According to DFT-HSE06, Al on Si's site next to F on C's site in 4H-SiC (space group P63mc) (4H polytype, charge +1, spin 1/2, on the hexagonal site of Si and the quasi-cubic site of C, about Cs symmetry, nucleus: Si with 4 C at 1.87 to 1.91 Å, 2.89 Å from the atom with the most spin, mean of 2 alike) (remark: this charge is never the stable one; the isotropic part lacks core polarization) has a ²⁹Si A-tensor principal component of least magnitude of -24.7 MHz, a middle principal silicon-29 HFC value by magnitude of -25.6 MHz and a ²⁹Si principal hyperfine coupling constant of largest magnitude of -28.8 MHz.

According to DFT-HSE06, W on Si's site in diamond cubic Si (space group Fd-3m) (charge -1, spin 1/2, about D2d symmetry, nucleus: Si with 3 Si at 2.35 to 2.36 Å and 1 W at 2.41 Å, 2.41 Å from the atom with the most spin, mean of 4 alike) (remark: the isotropic part lacks core polarization) has a ²⁹Si A-tensor principal component of least magnitude of 39.3 MHz, a middle principal silicon-29 HFC value by magnitude of 39.9 MHz and a ²⁹Si principal hyperfine coupling constant of largest magnitude of 42.1 MHz.